DFT results

LaAuSi (Imma); DFT-r2SCAN; theoretical VBM–CBM gap: 0.0 eV
SrY₂PdO₅ (P4/mbm); DFT-HSE06; theoretical VBM–CBM gap: 4.1 eV
Ra₂AcTaO₆ (C2/m); DFT-HSE06; theoretical VBM–CBM gap: 5.0 eV
cesium octafluororhenate(VII) (P4/nmm); DFT-HSE06; theoretical VBM–CBM gap: 3.7 eV
In₄Hf₃O₁₂ (P1̄); DFT-HSE06; theoretical VBM–CBM gap: 4.3 eV
KTlTe₂ (I222); DFT-HSE06; theoretical VBM–CBM gap: 0.0 eV
LiFe₂Cl₅ (I4₁/amd); r2SCAN+U; theoretical VBM–CBM gap: 3.1 eV
calcium diazide (P1̄); DD-RSH-CAM; theoretical VBM–CBM gap: 7.1 eV
RbAu3S2 (P-3m1); DFT-HSE06; theoretical VBM–CBM gap: 2.4 eV
Li₂BeGeO₄ (Pc); DFT-HSE06; theoretical VBM–CBM gap: 6.6 eV
manganous fluoride (Fd3̄m); DFT-r2SCAN; theoretical VBM–CBM gap: 3.7 eV; vs observed: MnF2 (phase not stated): band gap = 9.9 eV (polymorph uncertain)
YMnSi (P4/nmm); DFT-HSE06; theoretical VBM–CBM gap: 0.0 eV
Mn₂(CO₃)(SeO₃) (R3); r2SCAN+U; theoretical VBM–CBM gap: 4.0 eV
yavapaiite-type BaHf(PO₄)₂; DFT-HSE06; theoretical VBM–CBM gap: 6.7 eV
Ti3Ta3Se8 (P-6); r2SCAN+rVV10; theoretical VBM–CBM gap: 0.0 eV
KAg₃ZnS₃ (P6̄c2); r2SCAN+rVV10; theoretical VBM–CBM gap: 1.2 eV
BaRh2O4 (R-3m); DFT-r2SCAN; theoretical VBM–CBM gap: 1.6 eV
Mg₇Bi (P6̄m2); r2SCAN+rVV10; theoretical VBM–CBM gap: 0.0 eV
Ba₄La₂SiTe₅ (P3̄m1), start: r²SCAN; GW (G0W0@r2SCAN); theoretical VBM–CBM gap: 0.7 eV
KTlCl2 (Fd-3m); DFT-HSE06; theoretical VBM–CBM gap: 4.8 eV
LiMnN₂ (Pna2₁); DFT-r2SCAN; theoretical VBM–CBM gap: 0.0 eV
B8 manganous oxide; DFT-r2SCAN; theoretical VBM–CBM gap: 1.8 eV; vs observed: MnO (manganosite, Fm-3m): band gap = 3.6 eV
Cu₂FeSiS₄ (Pmn2₁); DFT-r2SCAN; theoretical VBM–CBM gap: 0.9 eV
Mn₄Co₄N (P4/mmm); DFT-r2SCAN; theoretical VBM–CBM gap: 0.0 eV
Sc₂Ti₂Mn₃Fe₅ (P6̄m2); DFT-r2SCAN; theoretical VBM–CBM gap: 0.0 eV
Li₄Pt₅O₁₂ (C2/c); evGW0; theoretical VBM–CBM gap: 3.2 eV
Mn2CrO4 (Fd-3m); DFT-r2SCAN; theoretical VBM–CBM gap: 0.7 eV
Li₂Rh₃ (Pnma); r2SCAN+rVV10; theoretical VBM–CBM gap: 0.0 eV
Cs₂NaAcCl₆ (Fm3̄m); r2SCAN0; theoretical VBM–CBM gap: 7.5 eV
Na₂FeCl₄ (Pbam); DFT-r2SCAN; theoretical VBM–CBM gap: 1.2 eV
MgGeAsP (I2₁2₁2₁); DFT-HSE06; theoretical VBM–CBM gap: 2.0 eV
Rb₄Fe₃F₁₃ (P2/m); r2SCAN+U; theoretical VBM–CBM gap: 3.5 eV